DFT results

formula; symmetry; case; functional; remark; theoretical strength in uniaxial strain, taken at the first true-stress peak [GPa]; engineering strain at the peak of the tensile stress–strain curve [%]; ideal strength σ_max normalised to the longitudinal elastic modulus
tetragonal titanium aluminide (TiAl); #123; L1₀, constrained uniaxial strain normal to (110), lateral strains zero; r²SCAN; "not checked against measurements; in r2SCAN an instability sets in before the peak"; 21.0; 30; 0.098